{"compound": "GaAg₂Ti", "space_group": "P4/mmm", "method": "HSE06", "magnetic moment [μ_B/atom]": 0.32}
{"compound": "VCa₂O₃", "space_group": "Immm", "system": "neutral calcium vacancy, 36 atoms/cell", "method": "PBEsol", "net spin magnetic moment per cell [μ_B]": 2, "highest spin moment of any atom [μ_B]": 2.164}
{"compound": "pyrochlore gadolinium stannate", "system": "chlorine-on-oxygen substitution (next to 4 Gd), site fraction 1/28", "method": "PBEsol", "remark": "doubtful", "net spin magnetic moment per cell [μ_B]": 55.11, "highest spin moment of any atom [μ_B]": 6.796}
{"compound": "TiTa2Ge6", "space_group": "C222", "method": "r2SCAN", "average volume per atom [Å^3/atom]": 15.9}
{"compound": "V₂NbC₂(112̄0)", "space_group": "R3̄m", "system": "9.0 Å thin film", "method": "PBEsol", "surface formation energy [J/m2]": 3.44}
{"compound": "C15 LaRh2", "space_group": "Fd-3m", "system": "Au substituting for Rh, 1 in 16", "method": "r2SCAN", "ΔE_sub [eV]": -0.11}
{"compound": "ZrTiFe4Zn40", "space_group": "F-43m", "method": "r2SCAN", "electronic density of states near the Fermi level (within about 0.4 eV) [states/eV per atom]": 0.303, "VRH shear modulus G [GPa]": 66.49, "aggregate Young's modulus Y (VRH) [GPa]": 167.2, "ZrFe₂Zn₂₀–TiFe₂Zn₂₀ mixing energy (Fd3̄m endmembers as reference) [meV atom⁻¹]": -0.086, "Poisson's ratio (Hill)": 0.257, "isotropic aggregate VP [km/s]": 5.135}
{"compound": "WSSe", "system": "Sb substituting for W (next to 4 S and 2 Se) in a sheet, 25% Sb", "method": "vdW-DF-cx", "E_vac − EF [eV]": 5.39}
{"compound": "MgLaSn2", "space_group": "I-42m", "system": "Au substituting for Mg, 1 in 8", "method": "BLYP", "remark": "doubtful: it includes the strain energy of another functional's geometry", "ΔE_sub [eV]": 0.12}
{"compound": "PtLaGe₂", "space_group": "P2₁/m", "method": "revTPSS", "electronic density of states near the Fermi level (within about 0.4 eV) [states/eV per atom]": 0.396}
{"compound": "V₅Ti(100)", "space_group": "Cmmm", "system": "4.3 Å thin film", "method": "LDA", "electronic density of states near the Fermi level (within about 0.2 eV) [states/eV per atom]": 1.108}
{"compound": "Al₂In₅P₄Sb₃", "space_group": "Cm", "method": "rev-vdW-DF2", "computed gap between the highest occupied and lowest unoccupied levels [eV]": 0.000}
{"compound": "Al₂MoW₅", "space_group": "P4̄m2", "system": "germanium-on-aluminum substitution, site fraction 1/8", "method": "r2SCAN+SOC", "electronic density of states near the Fermi level (within about 0.4 eV) [states/eV per atom]": 0.406}
{"compound": "NiZrSi", "space_group": "P4/nmm", "system": "platinum-on-nickel substitution, site fraction 1/8", "method": "BLYP", "remark": "doubtful: it includes the strain energy of another functional's geometry", "ΔE_sub [eV]": -0.29}
{"compound": "NiCuFe₂Nb₆", "space_group": "Fmm2", "method": "r2SCAN", "theoretical density [g cm⁻³]": 8.336, "mean nearest-neighbour distance [Å]": 2.446, "unit cell dimension a [Å]": 8.538, "lattice constant b [Å]": 14.14, "lattice parameter c [Å]": 5.225, "nearest-neighbor distance averaged over Cu atoms [Å]": 2.228}
{"compound": "SnW₃V₂", "space_group": "Cmmm", "method": "PET-MAD-S 1.6 (machine-learned potential)", "average volume per atom [Å^3/atom]": 15.7}
{"compound": "AgZr₂S₄", "space_group": "Fd3̄m", "system": "selenium-on-sulfur substitution, site fraction 1/32", "method": "r2SCAN", "unit cell dimension a [Å]": 10.74, "average bond length at the dopant site (4 nearest neighbors) [Å]": 2.677, "lattice volume change on a per-atom basis [%]": 0.441}
{"compound": "Ba₂FeNbO₆ (barium iron niobate)", "space_group": "Fm3̄m", "method": "r2SCAN", "remark": "not the ground state", "unit cell dimension a [Å]": 8.113}
{"compound": "AlIr₅", "space_group": "Cmmm", "system": "silver-on-iridium substitution (site 1 of 3), site fraction 1/30", "method": "optB88-vdW", "remark": "doubtful: it includes the strain energy of another functional's geometry", "ΔE_sub [eV]": 1.28}
{"compound": "ZnHg₂Mg₂S₅", "space_group": "Cm", "system": "neutral mercury on the sulfur site (next to 1 Hg and 3 Mg), 30-atom supercell, referenced to the pure elements", "method": "HSE06", "remark": "doubtful: two programs disagree under PBEsol", "formation energy E_f [eV]": 4.04}
{"compound": "Cd5S3Te2", "space_group": "Imm2", "system": "(100) surface, 8.6 Å film", "method": "LDA", "ionization potential (IP) [eV]": 5.80}
{"compound": "Pt₅Ta(010)", "space_group": "C2/m", "system": "7.8 Å thin film", "method": "r2SCAN", "surface formation energy [J/m2]": 2.42}
{"compound": "Sc3VRu4", "space_group": "P4/mmm", "system": "La substituting for Sc (14-fold site), 1 in 12", "method": "r2SCAN+SOC", "electronic density of states near the Fermi level (within about 0.4 eV) [states/eV per atom]": 0.515}
{"compound": "CuNi₂PdSc₄", "space_group": "R3̄m", "method": "AM05", "electronic density of states near the Fermi level (within about 0.4 eV) [states/eV per atom]": 0.735}